crystal, symmetry, theory, remark, E_f [eV/atom], observed
RbBr2F, P4/mmm, PET-MAD-S 1.6 (machine-learned potential), -, -1.6, -
NbTi3Si4, Pmmm, PET-OMAD-S (machine-learned potential), -, -0.6, -
Hf3Zr2C5, C2/m, WC, doubtful: it includes the strain energy of another functional's geometry, -1.0, -
LaPt3B, P6/mmm, GGA-PBEsol, -, -0.7, -
ordered Ga0.25Sc0.75N, Pmmm, GGA-PBEsol, -, -1.6, -
Zn2AsBr, R3m, PET-OMat-S (machine-learned potential), doubtful: it relaxed to a cell whose proportions differ from the given one's by over 8%, -0.4, -
baddeleyite (ZrO2), -, SevenNet-0+D3(BJ) (machine-learned potential), -, -3.4, formation enthalpy -1101 kJ/mol (monoclinic)
HgZnSTe, P3m1, GGA-PBEsol, -, -0.3, -
Ta7Co6C8, P6/m, GGA-PBE, -, 0.0, -
Pb2ZrHfO6, P4mm, GGA-PBE, -, -2.6, -
In3Sb, Pmm2, AM05, doubtful: it includes the strain energy of another functional's geometry, 0.0, -
Sn6C5Ge, Cm, GGA-PBEsol, doubtful: it includes the strain energy of another functional's geometry, 0.8, -
Nd2Fe14Ga3C2, C2/m, GGA-PBE, -, -0.1, -
BAlNSb, Pmc21, GGA-PBE, -, -0.1, -
HfNb3Si2C6, P3m1, r²SCAN, -, -0.1, -
Pb2HgS2Te, I4mm, PBEsol+SOC, doubtful: it includes the strain energy of another functional's geometry, -0.2, -
ordered In0.5Al0.5Sb, P3m1, PET-OMat-S (machine-learned potential), -, -0.1, -
ordered Zr0.5Ti0.5Si, Pmc21, GGA-PBE, -, -0.8, -
ZrSi2CGe2, P3m1, PW91, doubtful: it includes the strain energy of another functional's geometry, 0.2, -
InBP2, P3m1, optB88-vdW, doubtful: it includes the strain energy of another functional's geometry, 0.1, -
Fe12Ni8B6Sn3, Fm-3m, GGA-PBE, -, -0.2, -
SVO4F, Pnma, PBE+U, -, -2.3, -
PtNi3SiGe3, Pm, SCAN, doubtful: it includes the strain energy of another functional's geometry, -0.4, -
PtCu5Al2, R-3m, r²SCAN, -, -0.3, -
TlAu3O2, P-3m1, MACE-MPA-0 (machine-learned potential), doubtful: it relaxed to a cell whose proportions differ from the given one's by over 8%, -0.2, -
ordered Hg0.5Zn0.5Te, R3m, r²SCAN, -, -0.4, -
ZrAlC2, P4/mmm, GGA-PBEsol, -, 0.0, -
Y3ScCu4, Im-3m, PET-OMat-S (machine-learned potential), -, -0.2, -
KYHf2O6, Amm2, SCAN, doubtful: it includes the strain energy of another functional's geometry, -3.6, -
TiWO4, I-4m2, vdW-DF-C09, -, -2.7, -
Pb2Zn3S4Se, R3m, GGA-PBE, doubtful: it includes the strain energy of another functional's geometry, -0.5, -
MoReSe4, P-6m2, r²SCAN, doubtful: it includes the strain energy of another functional's geometry, -0.4, -